{"formula": "SnP2O7 (stannic pyrophosphate)", "sg": "P-1, triclinic", "case": "(100) slab, terminated by 2 O over O, from the bulk band edges", "xc": "r²SCAN", "IP [eV]": 9.33}
{"formula": "Ca2ScSbO6", "sg": "P21/c, monoclinic", "case": "magnesium-on-scandium substitution", "xc": "r²SCAN with HSE06 band edges", "remark": "further charges may be stable", "unpaired electron number in the q = +1 state": 0.00, "unpaired electron number in the q = 0 state": 1, "unpaired electron number in the q = -1 state": 0.00}
{"formula": "ordered Hf0.5Zr0.5O2", "sg": "Pc, monoclinic", "case": "yttrium-on-zirconium substitution, ordered alloy structure", "xc": "HSE06", "remark": "the host may rearrange around Y_Zr(+1)", "total spin moment for q = +1 [Bohr magnetons]": 2}
{"formula": "La3InO6", "sg": "Cmc21, orthorhombic", "case": "magnesium-on-lanthanum substitution, 8b position, fractional coordinates 0.2, 0.39, 0.04", "xc": "HSE06", "remark": "further charges may be stable", "trap level Et − Ev (+/-) [eV]": 1.54, "trap depth Ec − Et (+/-) [eV]": 2.74}
{"formula": "ordered CdTe0.5Se0.5(001) surface", "sg": "P-4m2, tetragonal", "case": "terminated by half a layer of Cd over Te, from the bulk band edges", "xc": "HSE06", "IP [eV]": 5.58}
{"formula": "Ta2AlC MAX phase", "sg": "P63/mmc", "case": "(10-11) surface, ending in half a plane of C over Al", "xc": "r²SCAN", "vacuum work function [eV]": 4.36}
{"formula": "Er2Fe2Si2C", "sg": "C2/m", "case": "(100) surface, ending in half a plane of Er over C and, on the other side, ending in half a plane of Er over Si", "xc": "r²SCAN", "average surface energy of the two slab faces [J/m^2]": 2.15, "isotropic part of the mean tensile surface stress [N/m]": 1.0}
{"formula": "Si (elemental silicon)", "case": "complex formed by an oxygen interstitial and substitutional gold", "xc": "HSE06", "binding energy (positive if bound) for Au_Si⁺ + O_i⁰ ⇌ (Au_Si–O_i)⁺ [eV]": 0.63, "binding energy (positive if bound) for Au_Si⁰ + O_i⁰ ⇌ (Au_Si–O_i)⁰ [eV]": 0.54, "binding energy (positive if bound) for Au_Si⁻ + O_i⁰ ⇌ (Au_Si–O_i)⁻ [eV]": 0.51}